Simulation summary

baddeleyite-type HfO2, sodium-for-hafnium substitution (NaHf), q = -3 / DFT-r2SCAN / mean Bader charge on 4 Hf atoms at 3.4 Å from the defect centre: 2.65 e / Bader effective charge of an individual Hf atom at a distance of 3.5 Å from the defect center: 2.64 e / Bader effective charge of an individual O atom at a distance of 3.6 Å from the defect center: -1.30 e
amorphous HfO2 between TiN(001) electrodes with 5.2 more O per nm², Hf atom (bonded to 6 O at 1.97 to 2.33 Å and 1 N at 2.54 Å; 2.5 Å into the amorphous HfO2 from the electrode's outer plane) in a stack / DFT-r2SCAN (remark: one small model of the interface; the stack has a lower, rebuilt form) / q_Bader(Hf) in the ground state: 2.65 e / change in the atom's electron count on creating its core hole, for bands within about 1 eV of the Fermi level: 0.08
(OH + H)/Si(100)-(2×1) (one pair per dimer, all OH on one side of the row), Hf atom (in Cl3Hf; bonded to 3 Cl, and to 2 O of the surface) of the adsorbed product of the step O-H* + HfCl4 → O-HfCl3* + HCl, 0.85 nm⁻² coverage / r2SCAN on r2SCAN+rVV10 geometries (remark: the product may have lower forms) / ground-state q_Bader(Hf): 2.44 e
quartz (SiO2) [P3_221, no. 154], hafnium-for-silicon substitution next to a fluorine interstitial (Hf_Si–F_i), charge -1, atom: Hf with 4 O at 1.95 to 2.00 Å and 1 F at 2.00 Å, part of the defect / DFT-r2SCAN / Hf Bader charge q (ground state): 2.64 e